First-principles data

Within r²SCAN, Hf₂Te₃ (space group R-3) is found to have a density of 8.74 g/cm³, a ΔE vs. competing phases of 19 meV per atom, a cohesion energy of 4.81 eV per atom and an electronic density of states at the Fermi level N(EF) of 0.39 per eV per atom.
Ti₂MoPb (space group P4/mmm) was studied in r²SCAN, where its density equals 9.28 g/cm³, its ΔE vs. competing phases equals -11 meV per atom, its cohesion energy equals 4.61 eV per atom and its electronic density of states at the Fermi level N(EF) equals 0.61 per eV per atom.
In the lab, CuAsSe (Pbcn) shows a density of 5.5 g/cm³ (single crystal, measured density). Within r2SCAN+rVV10, CuAsSe (space group Pnma) is found to have a density of 5.70 g/cm³, a ΔE vs. competing phases of -29 meV per atom, a cohesion energy of 3.46 eV per atom and an electronic density of states at the Fermi level N(EF) of 0.09 per eV per atom.
SbO₂(OH) (space group Fdd2) was studied in r²SCAN, where its density equals 4.05 g/cm³, its ΔE vs. competing phases equals 25 meV per atom and its cohesion energy equals 3.96 eV per atom.
RbLiCdSe₂ (space group I-4m2) was studied in r²SCAN, where its density equals 4.44 g/cm³, its ΔE vs. competing phases equals -30 meV per atom and its cohesion energy equals 2.91 eV per atom.
Ba₃Lu₂In₂O₉ (space group R32) was studied in r²SCAN, where its density equals 7.44 g/cm³, its ΔE vs. competing phases equals 33 meV per atom and its cohesion energy equals 5.66 eV per atom.
In₄GeS₄ (space group Pa-3) was studied in r²SCAN, where its density equals 4.71 g/cm³, its ΔE vs. competing phases equals -16 meV per atom and its cohesion energy equals 3.45 eV per atom.
Experiment gives BiTaO4 (phase not stated) a density of 9.149 g/cm³ (from XRD lattice parameters). Within r²SCAN, BiTaO4 (space group Pnna) is found to have a density of 9.05 g/cm³, a ΔE vs. competing phases of -31 meV per atom and a cohesion energy of 5.99 eV per atom.
Within r²SCAN, Mn₄Fe₂Ga₃ (space group I4/mmm) is found to have a density of 7.36 g/cm³, a ΔE vs. competing phases of 67 meV per atom, a cohesion energy of 3.53 eV per atom and an electronic density of states at the Fermi level N(EF) of 0.52 per eV per atom.
BaCu2As4 (space group Fddd) was studied in r²SCAN, where its density equals 6.02 g/cm³, its ΔE vs. competing phases equals -3 meV per atom, its cohesion energy equals 3.51 eV per atom and its electronic density of states at the Fermi level N(EF) equals 0.24 per eV per atom.
Experimentally, IrO2 (P42/mnm) has a density of 11.7 g/cm³ (tetragonal, 298 K) and a cohesive energy of 4.6736 eV per atom (tetragonal, 0 K). rutile IrO₂ was studied in r²SCAN, where its density equals 11.70 g/cm³, its ΔE vs. competing phases equals -246 meV per atom, its cohesion energy equals 5.22 eV per atom and its electronic density of states at the Fermi level N(EF) equals 0.47 per eV per atom.
Pt7Sb (space group Fm-3m) was studied in r²SCAN, where its density equals 19.40 g/cm³, its ΔE vs. competing phases equals 34 meV per atom, its cohesion energy equals 5.39 eV per atom and its electronic density of states at the Fermi level N(EF) equals 1.17 per eV per atom.
In experiments on CuGaO2 (R-3m), the density is 6.034 g/cm³ (X-ray). delafossite CuGaO₂ was studied in r2SCAN+U, where its density equals 6.28 g/cm³ and its ΔE vs. competing phases equals -27 meV per atom.
Within r2SCAN+rVV10, Ag₂HgGeSe₂S₂ (space group C2) is found to have a density of 6.15 g/cm³, a ΔE vs. competing phases of 21 meV per atom and a cohesion energy of 3.09 eV per atom.
Within r²SCAN, Ho₂Ni₂Sn (space group P4/mbm) is found to have a density of 9.79 g/cm³, a ΔE vs. competing phases of 19 meV per atom and an electronic density of states at the Fermi level N(EF) of 0.54 per eV per atom.
FeRh₃Al₄ (space group P4/mmm) was studied in r²SCAN, where its density equals 7.58 g/cm³, its ΔE vs. competing phases equals 13 meV per atom, its cohesion energy equals 5.34 eV per atom and its electronic density of states at the Fermi level N(EF) equals 0.15 per eV per atom.
Within r²SCAN, monoclinic GaAlO3 (space group C2/m) is found to have a density of 4.80 g/cm³, a ΔE vs. competing phases of 26 meV per atom and a cohesion energy of 5.66 eV per atom.
Within r²SCAN, GeSiO₄ (space group I-4) is found to have a density of 2.99 g/cm³, a ΔE vs. competing phases of 58 meV per atom and a cohesion energy of 5.65 eV per atom.
Nd3AlS6 (space group Cmc21) was studied in HSE06+D3, where its density equals 4.56 g/cm³ and its ΔE vs. competing phases equals 36 meV per atom.
Within r²SCAN, CaSnGeO₅ (space group P-1) is found to have a density of 5.06 g/cm³ and a cohesion energy of 5.23 eV per atom.
Sc₄Cr₂O₉ (space group P-3c1) was studied in r²SCAN, where its density equals 4.30 g/cm³, its ΔE vs. competing phases equals 61 meV per atom and its cohesion energy equals 6.57 eV per atom.
Within r²SCAN, Mn₃Fe₃(PO₄)₄ (space group P2₁) is found to have a density of 3.86 g/cm³, a ΔE vs. competing phases of 26 meV per atom and a cohesion energy of 5.31 eV per atom.
HfNi₂Si₃ (space group I4/mmm) was studied in r²SCAN, where its density equals 7.65 g/cm³, its ΔE vs. competing phases equals -4 meV per atom, its cohesion energy equals 5.61 eV per atom and its electronic density of states at the Fermi level N(EF) equals 0.30 per eV per atom.
CdSb₂ (space group I4₁22) was studied in r2SCAN+rVV10, where its density equals 6.27 g/cm³, its ΔE vs. competing phases equals 20 meV per atom and its cohesion energy equals 2.34 eV per atom.